Computed values

Formula; Symmetry; System; Functional; Result
Mg4Te3Se; Pm-3m; -; HSE; calculated electronic band gap 1.0 eV
Cu5Sn; F-43m; neutral Cu vacancy (16-fold site), 24-atom cell; r²SCAN; electronic density of states near the Fermi level (within about 0.4 eV) 0.392 states/eV per atom
hexagonal AgCa2; P-62m, No. 189; -; GGA-PBEsol; "arithmetic mean of the Voigt and Reuss shear moduli 13.14 GPa; E_VRH 34.81 GPa; elastic tensor component C11 47.86 GPa; elastic tensor component C12 23.32 GPa; elastic tensor component C13 28.69 GPa; elastic tensor component C33 40.60 GPa"
orthorhombic ZnFrI3(110) slab; Cmc2_1, No. 36; thickness t = 14.5 Å; HSE; IP 6.3 eV